Simulation summary

Q: What does PBEsol+D3(BJ) give for monoclinic Ga2InAg3O6 [C2/m] (remark: doubtful: it includes the strain energy of another functional's geometry)?
A: The E_mix (ref. AgInO2 and AgGaO2, both R-3m) is 11.45 meV/atom.